First-principles data

Cu8Al (I4/mmm), (110) surface, 10.8 Å film
functional: DFT (r2SCAN)
mean distance to the nearest neighbour: 2.507 Å
distance between the film's outermost nuclei: 8.909 Å
shortest distance between two atoms: 2.487 Å

In4GaAs4Sb (Cm), (010) surface plane, 8.6 Å film
functional: DFT (r2SCAN)
mean distance to the nearest neighbour: 2.578 Å
distance between the film's outermost nuclei: 7.521 Å
shortest distance between two atoms: 2.430 Å